Calculated properties

Within hybrid DFT (HSE06), Pd2AuIn (space group P4/mmm) is found to have an enthalpy of formation of -0.59 eV atom⁻¹.
Within DFT (r2SCAN), BaZn4Si3 (space group P4/mmm) is found to have an enthalpy of formation of -0.19 eV atom⁻¹.
Sn₂Nb₂O₇ (space group C2/m) was studied in DFT (r2SCAN), where its enthalpy of formation equals -2.27 eV atom⁻¹.
Within PET-OMat-S (machine-learned potential), Cd₃S₂Se (space group P-4m2) is found to have an enthalpy of formation of -0.64 eV atom⁻¹.
Within BEEF-vdW, BaMg3Se4 (space group P63/mmc) is found to have an enthalpy of formation of -1.39 eV atom⁻¹.
Within hybrid DFT (HSE06), NbTiSi (space group I4/mmm) is found to have an enthalpy of formation of -0.70 eV atom⁻¹.
ZrTi₂Al₂ (space group P4/mbm) was studied in r2SCAN+SOC, where its enthalpy of formation equals -0.36 eV atom⁻¹.
EuIn₂O₄I (space group P4/mmm) was studied in hybrid DFT (HSE06), where its enthalpy of formation equals -1.66 eV atom⁻¹.
Within AM05, SrLaPt₂Ga₂ (space group P-3m1) is found to have an enthalpy of formation of -0.86 eV atom⁻¹.
Within r2SCAN+D3(BJ), La₂OTeS (space group Ima2) (remark: doubtful: it includes the strain energy of another functional's geometry) is found to have an enthalpy of formation of -2.75 eV atom⁻¹.
Hf₂ZrSe₃Te₃ (space group P31m) was studied in DFT (r2SCAN) (remark: doubtful: it includes the strain energy of another functional's geometry), where its enthalpy of formation equals -1.28 eV atom⁻¹.
Within optB88-vdW, Ba2SeH2 (space group P-3m1) is found to have an enthalpy of formation of -1.37 eV atom⁻¹.
Within DFT (PBEsol), xenotime-type scandium arsenate is found to have an enthalpy of formation of -2.27 eV atom⁻¹.
Within r2SCAN+D3(BJ)-ATM, Mg₄S₅O₃ (space group R3) is found to have an enthalpy of formation of -1.45 eV atom⁻¹.
ordered SrS₀.₈Te₀.₂ (space group I4/m) was studied in PET-MAD-S 1.6 (machine-learned potential), where its enthalpy of formation equals -2.39 eV atom⁻¹.
CaZrTeO₆ (space group P312) was studied in DFT (r2SCAN), where its enthalpy of formation equals -2.52 eV atom⁻¹.